Simulation summary

magnesium oxide [Fm-3m, no. 225], substitutional Ga impurity at the Mg site, charge 0, spin 1/2, about Oh symmetry, nucleus: Mg with 6 O at 2.10 to 2.11 Å, 2.99 Å from the atom with the most spin, mean of 12 alike / HSE06 hybrid DFT (remark: this charge is never the stable one) / e²qQ/h for ²⁵Mg 0.98 MHz / EFG asymmetry parameter η 0.25 / net unpaired spin inside the atomic Voronoi polyhedron 0.001 electrons